Computed values

1. β-Si3N4(0001) covered with NH2 (6.0 nm⁻²) and NH (6.0 nm⁻²), band of the Mo-F stretch of F bonded to Mo (2 modes per cell) at the reacting site after the step N-MoF5* + N2H4 → N-MoF4(NHNH2)* + HF (earlier: MoF6 binds at N-H and loses F as HF; one surface proton had also moved), slab model with a cell area of 1.5 nm²: rev-vdW-DF2 (remark: the product may have lower forms) average bond length for the stretching mode 1.957 angstrom
2. reaction of adsorbed Ta(CH3CH(CH2)CH3)(CH3)3Cl with adsorbed H to give adsorbed Ta(CH3)3Cl and CH3CH(CH3)CH3 on Al-terminated Al3Ta(110): RPBE//rev-vdW-DF2 (remark: this method puts whole depositions too far uphill) reaction energy E_rxn, non-interacting separate adsorbates -2.18 eV
3. Be + Nb system (two neutral atoms in free space), lowest state found, impact parameter b = 0, vs. Ecm: scalar-relativistic CCSD(T) (remark: not checked against measurements) minimum approach distance at an energy of 1 eV 1.762 angstrom, minimum approach distance at an energy of 3 eV 1.559 angstrom, minimum approach distance at an energy of 10 eV 1.268 angstrom, minimum approach distance at an energy of 30 eV 1.019 angstrom, minimum approach distance at an energy of 100 eV 0.766 angstrom, minimum approach distance at an energy of 300 eV 0.544 angstrom
4. gaseous SnCl2(NH2), name: amidodichlorotin: ωB97X-D3(BJ) Hirshfeld charge on Sn 0.49 e, Hirshfeld (stockholder) charge of each Cl atom -0.21 e, Hirshfeld partial charge on the amido ligand -0.08 e, Sn Hirshfeld spin population 0.53, unpaired spin population on each chlorine from Hirshfeld analysis 0.12, Hirshfeld-integrated spin density on the amide (NH2) ligand 0.23
5. Mg-doped monoclinic ZrO2 (P21/c) with Mg on 3.12% of cation sites and charge-compensating vacancies on 1.56% of O sites, on a (001) polar-phase template at -1% epitaxial strain, in its own energetically favored orientation, one Zr31MgO63 quasirandom configuration: r²SCAN+rVV10 mean Bader charge on Mg atoms 1.77 e, mean Bader charge on Zr atoms 2.68 e, mean Bader charge on O atoms -1.34 e
6. gas-phase dissociation AlCl2(Me-amd) → AlCl2 + Me-amd, Me-amd: N,N'-dimethylacetamidinato: ωB97M-V//ωB97X-D3(BJ) (remark: not checked against measurements) dissociation energy at 0 K 5.38 eV
7. bixbyite diindium trioxide (Ia-3, cubic), Zn_In–H_i pair, charge +1, spin 1/2, on the In site with 6 O at a mean 2.19 Å, about C1 symmetry, nucleus: O with 4 In at 2.14 to 2.29 Å, 2.66 Å from the atom with the most spin: r²SCAN on HSE06 geometries ¹⁷O quadrupole coupling constant -1.45 MHz, Voronoi spin population of the atom 0.125 electrons
8. gaseous IrCp(CNMe), name: (cyclopentadienyl)(methyl isocyanide)iridium: r²SCAN-D4//ωB97X-D3(BJ) (remark: a ground state's spin is unsure) singlet–triplet splitting ΔEST (singlet minus triplet, no ZPE) 0.10 eV
9. aqueous cleavage of the Si-O bond of SiF2-O in the ring SiF2O(SiH2O)4 (a cluster model of SiO2) by HF2⁻, with 3 extra explicit water molecules and 1 M etchant, via an associative route: LC-ωPBE-D3(BJ)/SMD//B3LYP-D4 (remark: this method missed its lab check) Gibbs free energy of the fourth transition state (Si-O bond cleavage) relative to the separated reactants at 25 °C 11.1 kJ/mol, Gibbs free energy of the product complex relative to the separated reactants at 25 °C -4.6 kJ/mol
10. Rh2Si (Pnma, orthorhombic), (102) surface plane, outer planes as cut: Rh/Rh/Rh/Rh at depths of 0.0/0.5/0.9/1.1 Å, axes: 5.5 × 3.9 × 7.4 Å: optB88-vdW//rev-vdW-DF2 (remark: not checked against measurements) work function φ 4.96 eV
11. (H2)_i in a-InGaO (In:Ga = 1:5): HISS (remark: a learned potential made the glass; not checked against measurements) standard deviation of the lowest single-hop H2 migration barrier over void-adjacent sites in charge state 0 0.39 eV, standard deviation across sites next to voids of the minimum single-hop activation energy for H2 → M–H + OH (q = 0) 0.23 eV
12. anosovite-type tritantalum pentanitride, Mo_Ta center, 8f position, CN = 6 (N), average neighbour distance 2.09 Å: r2SCAN (remark: the spin is unsure) number of unpaired electrons per defect of charge +1 0.0, number of unpaired electrons per defect of charge 0 1, number of unpaired electrons per defect of charge -1 2, local magnetic moment on the Mo atom in charge state 0, within its PAW sphere 0.70 Bohr magnetons, local magnetic moment on the Mo atom in charge state -1, within its PAW sphere 1.32 Bohr magnetons
13. alpha-quartz silicon(IV) oxide (P3_221, trigonal), P_Si–F_i pair, charge +1, spin 1/2, about C1 symmetry, nucleus: P with 4 O at 1.51 to 1.53 Å, part of the defect, 6.15 Å from the atom with the most spin: DD-PBE0 on HSE06 geometries (remark: HSE06, which gave the structure, may spread the hole too far; the isotropic part lacks core polarization) A_iso(³¹P) 0.07 MHz, axial hyperfine parameter b of phosphorus-31 (with A∥ = a + 2b) 0.14 MHz
14. bilayer van der Waals heterostructure of PtS2 on GaS with parallel AbbA CaB stacking, site letters run upward, cations lowercase and anions uppercase, layers constrained to equal in-plane lattice constants: rev-vdW-DF2 (remark: not checked against measurements; sensitive to the choice of valence shells) total-energy difference E_tot − E_tot(AbbA BcA) 3.61 meV per unit cell, distance from the top atomic plane of the lower layer to the bottom atomic plane of the upper layer 3.000 angstrom
15. Ru(0001), with a quarter layer of O in hcp hollows (2×2), Br atom (bonded to Hf, and to 3 Ru of the surface; one of 2 alike) of intact adsorbed HfBr4, coverage 0.99 per nm²: PBEsol ΔSCF on r²SCAN+rVV10 geometries (remark: its lab check passed, but had no case like this; partly dissociated, with a bond stretched by over 18%; a bond of the surface opens) bromine 3d5/2 electron binding energy below the Fermi level after calibration against a single experimental peak 69.44 eV
16. 4H-SiC(000-1) that is otherwise covered with H, reaction H(g) + CH3* → CH2* + H2(g) (abstraction by a radical) at a surface C atom, neighbouring C capped by H, 0.98 nm² simulation cell: transition-state theory on ωB97M-V//r²SCAN+rVV10 (remark: r2SCAN+rVV10 missed its lab check on barriers) base-10 logarithm of the per-site rate (s⁻¹, per free site) of barrier crossing from the gas at 1 Torr and 1100 °C 4.2, base-10 logarithm of the per-site rate (s⁻¹, per free site) of barrier crossing from the gas at 1 Torr and 1350 °C 4.4, base-10 logarithm of the per-site rate (s⁻¹, per free site) of barrier crossing from the gas at 1 Torr and 1600 °C 4.6
17. dissociative attachment process e + BClI2 → Cl + BI2⁻ in the gas phase: r²SCAN-D4//ωB97X-D3(BJ) (remark: not checked against measurements) thermochemical threshold Eth(0 K) 3.13 eV
18. Mn at the Σ7 symmetric tilt GB with (321) boundary plane and [-111] rotation axis in fcc Cu, A = 0.96 nm² per solute: r2SCAN (remark: only its sign was checked against measurements) ΔW_sep per solute atom (Rice-Wang), solute at the most stable site of either fracture surface, negative for embrittlement 0.20 eV, segregation-induced change in ideal work of fracture per unit area, solute at its most stable site on either fracture surface 0.03 J/m²
19. amorphous In-Zn oxide (In:Zn = 1:2), In atom (neighbours O at 2.13, 2.13, 2.14, 2.23, 2.24 and 2.35 Å; nearest metal Zn at 2.98 Å; 3.66 Å from the defect) at interstitial H (charge 0; as H on metal; nearest metals Zn at 1.7 Å, Zn at 1.8 Å, In at 2.8 Å, Zn at 2.9 Å and Zn at 3.3 Å): r2SCAN (remark: a learned potential made the glass; the structure isn't a minimum in HSE06; this form is never the stable one in HSE06) s-like net spin within the atom's PAW radius -0.002 electrons, spin-up minus spin-down p occupancy of the atom's PAW sphere -0.002 electrons, d component of the site-projected spin magnetisation (PAW sphere) 0.001 electrons
20. the Si adatom on Si-terminated MnP-type PdSi(100), ideal cut: PBEsol + transition-state theory with r²SCAN vibrations (remark: the same calculation in r2SCAN missed its lab check on pure metals' adatoms; a lower path may exist; another, rearranged cut of this plane is lower; this ideal face wouldn't be stable in equilibrium) log₁₀(D∥ / cm² s⁻¹) of the defect at 300 °C, parallel to [010] -5.5
21. pristine (010) facet of Pnma NiSi (smallest lattice constant b), surface Ni atom (bonded to 4 Si, and to Cl of the adsorbate; 0.2 Å above the adsorbate-free surface's top heavy atom) beside reacted SiHCl3 (split into Cl2HSi (on Ni and Si) and Cl (on Si)), coverage 0.89 × 10¹⁴ cm⁻²: RPBE ΔSCF on r²SCAN+rVV10 geometries (remark: its lab check passed, but had no case like this; the thin slab distorts; the surface is metastable, as it has a lower form; other products may be lower) Ni 2p3/2 binding energy shift relative to the substrate peak -0.89 eV
22. gas-phase reaction SiCl4(py) → SiCl4 + pyridine, py: pyridine: ωB97M-V//PBE0-D3(BJ) (remark: not checked against measurements; a ligand is only loosely held) BDE_298 13.1 kJ/mol, reaction Gibbs energy, ΔrG, at T = 298 K and p = 1 bar -22 kJ/mol, reaction Gibbs energy, ΔrG, at T = 500 K and p = 1 bar -51 kJ/mol, reaction Gibbs energy, ΔrG, at T = 700 K and p = 1 bar -80 kJ/mol
23. gas-phase reaction vtms → Si(CH2)(CH3)(CHCH2) + CH4, vtms: vinyltrimethylsilane, SiC5H12: transition-state theory on r²SCAN-D4//PBE0-D3(BJ) with Lindemann falloff (remark: the same calculation in ωB97M-V missed its lab check on main-group rates) common logarithm of the gas-phase rate coefficient in s⁻¹ at 300 °C, N2 pressure 100 Pa -18.5
24. polar orthorhombic (Pca21) ZrO2 with In on 12.5% of the cation sites and compensating vacancies on 3.12% of the O sites, stress-free, one quasi-random Zr28In4O62 cell, uniform polarization reversal with oxygen crossing the cation planes, through Pbcm: PBEsol (remark: the same calculation in r2SCAN+rVV10 missed its lab check; real films switch at far lower fields) intrinsic coercive field for forward switching, from the steepest slope of the energy path 14.0 MV/cm, intrinsic coercive field from the maximum slope of the switching path, backward 14.0 MV/cm
25. an isolated pair of neutral As and Tl atoms, lowest electronic state found, spin-unrestricted: scalar-relativistic PBE0 (remark: unlike r2SCAN's) net number of unpaired spins at a separation of 0.4 Å 2
26. diarsenic triselenide (C2/m, monoclinic), P_As center, Wyckoff letter i, multiplicity 4, bonded to 3 Se, mean bond length 2.47 Å: r²SCAN+rVV10 with HSE06 band edges (remark: a charge may not be stable; a further charge may be stable; this method missed its lab check) highest thermodynamically stable charge state 0.00 e
27. HfSiO4 (I41/amd), N on O's site next to a vacancy of O, charge 0, spin 1/2, about Cs symmetry, nucleus: Hf with 6 O at 2.05 to 2.26 Å and 1 N at 2.11 Å, 3.05 Å from the atom with the most spin: PBEsol on HSE06 geometries (remark: this charge is never the stable one) Voronoi spin population of the atom 0.041 electrons
28. gas-phase reaction Hf2Cl8 → 2 HfCl4: r²SCAN-D4//PBE0-D3(BJ) (remark: not checked against measurements) heat of dissociation at 298 K 29.0 kJ/mol
29. hydroxylated monoclinic HfO2(-111), with 2.3 terminal OH and 2.3 bridging OH per nm², C atom (in C6H6N; bonded to H and 2 C; one of 5 alike) of the adsorbed product of the step OH* + aniline → NHPh* + H2O, coverage 0.76 per nm²: r²SCAN+rVV10 (remark: the product may have lower forms) bond distance R(C–H) 1.09 angstrom, shortest C–C bond length 1.39 angstrom, length of the longest carbon–carbon bond 1.41 angstrom, height relative to the topmost heavy atom of the surface before adsorption 1.7 angstrom
30. the gas-phase ligand exchange MoCl5 + BH3 → MoHCl4 + BH2Cl: ωB97X-D3(BJ) entropy change of the reaction at 298 K and 1 bar 27.7 J/(mol K), change in zero-point energy on reaction 3.6 kJ/mol
31. organosilicate glass (SiCOH) with one methyl group to each Si (modelled as Si22C22O33H66), reaction Si-O + H2 → Si-H + H-O of one molecule with one Si-O bond, mean over 3 typical bonds: r²SCAN+rVV10 (remark: barely checked against measurements; the glass is a bond-switching model; probably about 0.2 eV too low, to judge by coupled cluster on molecules) transition state energy ETS (referenced to the free gas and pristine glass) 2.68 eV, E_act with respect to the molecule's most favorable state next to the bond 2.62 eV
32. reaction Ru(OAc)3⁺(g) → Ru(OAc)2⁺(g) + OAc(g): ωB97M-V//ωB97X-D3(BJ) (remark: not checked against measurements) fragmentation energy at 0 K 3.11 eV